Simulation summary

With DFT (r2SCAN), we obtain for the (110) surface of MnGaSn (I4/mmm) (ending in half a plane of Mn over GaSn) a m_loc of the uppermost Mn sites of 3.92 μ_B.
Calculations on the (100) surface of PuOF (P4/nmm) (ending in PuOF over PuOF) with DFT (r2SCAN) yield a m_loc of the uppermost Pu sites of 4.24 μ_B.
With r2SCAN+U, we obtain for the (110) surface of cubic RbNiF3 (Pm-3m) (ending in half a plane of F over RbNiF) a m_loc of the uppermost Ni sites of 1.67 μ_B.
Calculations on the (100) surface of B2 ZrCo (Pm-3m) (ending in half a plane of Zr over Co) with DFT (r2SCAN) yield a m_loc of the uppermost Co sites of 1.20 μ_B.